DFT results

| crystal | space group | functional | N(EF) [per eV per atom] |
|---|---|---|---|
| Sr2MnAlO6 | Fm-3m | r2SCAN+U | 0.24 |
| GaTi2V2S8 | Imm2 | r2SCAN | 0.053 |
| Ga5Al | Cmmm | r2SCAN | 0.33 |
| LaEuRu4Si4 | P4/mmm | r2SCAN | 0.65 |
| Eu3Ga5 | Cmcm | r2SCAN | 0.54 |
| Y2Ir3CuGe4 | P-4m2 | r2SCAN | 0.42 |
| GdCoGa2 | Cmmm | r2SCAN | 0.56 |
| FeRhSb6 | C2/m | r2SCAN | 0.048 |
| La2Pt4Ga3Sb | P-4m2 | r2SCAN | 0.50 |
| Sr2Pd3Al5 | Ibam | r2SCAN | 0.42 |
| ZnBiP14 | Pnma | r2SCAN | 0.23 |
| Ni2PdSi | Cmcm | r2SCAN | 0.51 |
| YbGa2 | P6_3/mmc | r2SCAN | 0.29 |
| LaC | C2/m | r2SCAN+rVV10 | 0.52 |
| Ti3PtBe8 | R3m | r2SCAN | 0.31 |
| Ti2FeNiIr2Ga2 | P-4m2 | r2SCAN | 0.45 |
| Pt8In2Sb | P4/mmm | r2SCAN | 0.48 |
| La3Zn2Ga9 | Immm | r2SCAN | 0.31 |
| Hf4GaC2 | Cmcm | r2SCAN | 0.41 |
| La3GaTe2 | Fddd | r2SCAN+rVV10 | 0.35 |
| CaMg2Ga | Cmcm | r2SCAN | 0.48 |
| MoCrP2 | P6_3/mmc | r2SCAN | 0.31 |
| BiCuSnTe3 | P2_1/m | r2SCAN+rVV10 | 0.27 |
| Y4NiCu3 | Pmm2 | r2SCAN | 0.71 |
| Cr5Rh | P4/mmm | r2SCAN | 0.69 |
| CaAg12 | I4/mmm | r2SCAN | 0.31 |
| Pd5Cu5Au2 | C2/m | r2SCAN | 0.38 |
| LaRu4P4 | P4/mmm | r2SCAN | 0.44 |
| KNpS3 | Pm-3m | r2SCAN+rVV10 | 0.42 |
| Cs4KZn3F12 | Im-3m | r2SCAN | 0.28 |
| LuPtAs | P6_3/mmc | r2SCAN | 0.20 |
| Ca6As3O2 | I4/mmm | r2SCAN | 0.43 |